- MoFe3Si2 (molybdenum iron silicide) in No. 123: MS-B86bl volume 11.1 Å³ per atom
- VFe4Pd in F-43m: PBEsol (remark: doubtful) volume 11.7 Å³ per atom